DFT-PBEsol run on (100)-oriented KAu3Sn3 surface (Pmmn), 11.6 Å film finished: N(E) within ~0.2 eV of E_F = 0.362 states/eV per atom